Calculated properties

| Compound | Symmetry | Case | Functional | Remark | Result | observed |
|---|---|---|---|---|---|---|
| TaMoIn6 | P4/mmm | +1% biaxial strain in the (100) plane | PBE | doubtful | density of states within about 0.2 eV of the Fermi level 0.297 states/eV per atom; spin polarisation near the Fermi level 25.09 % | - |
| ordered PbSe0.5Te0.5 | C2/m, #12 | R-3m order | PBE | - | volume 33.0 Å³/atom | - |
| GeSb2Se4 | I-4m2, #119 | at 1 GPa | PBEsol | - | volume 25.0 Å³/atom | - |
| Cd2SSe | P-4m2 | +3% biaxial strain in the (001) plane | RPBE | - | volume 29.3 Å³/atom | - |
| ordered ZrIn1.5Al1.5 | P-4m2, #115 | +3% uniaxial strain along [001], other dimensions held | PET-OMAD-S (machine-learned potential) | - | energy relative to the unstrained cell 6.241 meV/atom; uniaxial stress, positive in tension 3.462 GPa | - |
| VLiI2F | P2/m | - | HSE06 | - | magnetic moment 0.00 μB/atom | - |
| Cd2MgSe3 | P3m1, #156 | +4.5% uniaxial strain along [1-100], other dimensions held | PBE | doubtful: it includes the strain energy of another functional's geometry | energy relative to the unstrained cell -7.224 meV/atom | - |
| SrPt2As2 | P4/nmm | +1.5% uniaxial strain along [100], other dimensions held | PBE | doubtful: the k-mesh, or the interpolation on it, may be too coarse | density of states within about 0.2 eV of the Fermi level 0.620 states/eV per atom | - |
| La2YLuO6 | P3m1 | - | PBE0 | - | computed smallest direct gap 5.920 eV | - |
| TiReS3Se | P3m1 | - | PBE+D3(BJ) | - | largest spin moment on one atom 0.396 μB | - |
| Cl2CoCrF2 | Cmmm, #65 | - | PBEsol | - | formation energy -1.43 eV/atom | - |
| Ag2F5Li3 | Immm, #71 | -0.8% biaxial strain in the (001) plane | PBEsol | - | electron effective mass 0.90 m_e | - |
| AsMg3P | Cmme, #67 | -2.4% uniaxial strain along [001] | HSE06 | - | computed smallest direct gap 1.349 eV | - |
| In2PAs | P-4m2 | - | PET-MAD-S 1.6+D3(BJ) (machine-learned potential) | - | volume 26.7 Å³/atom | - |
| HfSe8Ti2Zr | Pmm2, #25 | -2% biaxial strain in the (001) plane | PBEsol | - | lattice constant a 5.067 Å; lattice constant b 5.069 Å; lattice constant c 10.63 Å; density 6.067 g/cm³; mean distance to the nearest neighbour 2.522 Å; shortest distance from Se to its first shell of neighbours 2.491 Å | - |
| InB3P4 | P-43m | - | PET-OMAD-S (machine-learned potential) | without LO-TO splitting | highest zone-center phonon 656 cm-1 | - |
| Al2S3 | Cc | - | PBE+D3(BJ) | - | volume 20.7 Å³/atom | - |
| InAlO3 | R3m | +1.6% uniaxial strain along [0001], other dimensions held | PBE | - | lowest optical phonon at the zone centre (negative if imaginary) 172.2 cm⁻¹ | - |
| HfWO4 | Pc | at 4 GPa | r2SCAN | - | density of states within about 0.4 eV of the Fermi level 0.309 states/eV per atom | - |
| C2SiTa | P3m1, #156 | at 3 GPa | PET-MAD-S 1.6 (machine-learned potential) | - | volume 12.1 Å³/atom | - |
| cubic BaTiO3 | Pm-3m | -1.6% biaxial strain in the (001) plane | GW (G0W0 from PBEsol) | - | computed band gap 3.19 eV | unstrained BaTiO3 (Pm-3m): band gap = 3.41 eV (thermal gap from high-temperature equilibrium conductivity (above 600 C), conductivity minimum vs PO2) |
| InGa3Se4 | P3m1 | +0.75% uniaxial strain along [11-20] | PBE0@PBE | - | computed band gap 1.84 eV | - |
| GaGeSc3 | Pm-3m, #221 | - | PBE+rVV10L | - | computed band gap 0.00 eV | - |
| GeS2SeSn2Te3 | P3m1, #156 | - | LDA | - | density of states at the Fermi level 0.523 states/eV per atom | - |